First-principles data

| formula | case | method | remark | result |
|---|---|---|---|---|
| SiO2(101) (α-cristobalite, 4.9 single silanols/nm²) | band of the O-H stretch of OH bonded to Si (one mode per cell) at the reacting site after the step O-H* + MoCl5 → O-MoCl4* + HCl, 1.6 nm² per periodic cell | rev-vdW-DF2 | not checked against measurements; the product may have lower forms | infrared intensity (per cell, field normal to the surface) 7.3 km/mol |
| β-Si3N4(0001) with 6.0 NH2 and 6.0 NH per nm² | band of the Si-N stretch of NH2 bonded to Hf and Si (3 modes per cell) at the reacting site before the step N-H* + N-Hf(NH2)3* → (N)2Hf(NH2)2* + NH3 (earlier: HfCl4 binds at N-H and loses Cl as HCl, then NH3 replaces the grafted group's Cl with NH2, releasing HCl (three times)), 1.5 nm² cell | rev-vdW-DF2 | not checked against measurements | infrared intensity (per cell, field normal to the surface) 12 km/mol |
| Si(100)-2×1 saturated with one OH and one H per dimer (OH groups aligned on one side of the row) | band of the Si-O stretch of OH bonded to Si (2 modes per cell) at the reacting site before the step O-H* + MoO2Cl2 → O-MoO2Cl* + HCl, 1.2 nm² per periodic cell | DFT-PBEsol | not checked against measurements; rough, from few k-points | infrared intensity (per cell, summed over both in-plane directions) 170 km/mol |
| amorphous HfO2 with 6.7 OH/nm² | band of the Hf-Cl stretch of Cl bonded to Hf (mixed with the antisymmetric Hf-O stretch of OH bonded to two Hf; the higher in wavenumber of 2 such; one mode per cell) at the reacting site after the step O-HfCl3* + H2O → O-HfCl2(OH)* + HCl (earlier: HfCl4 binds at O-H and loses Cl as HCl), 1.2 nm² per periodic cell | DFT-PBEsol | not checked against measurements; one small patch, and a learned potential made the glass; the product may have lower forms; less sure, as it couples to atoms that were held; rough, from few k-points | infrared intensity (per cell, summed over both in-plane directions) 9.3 km/mol |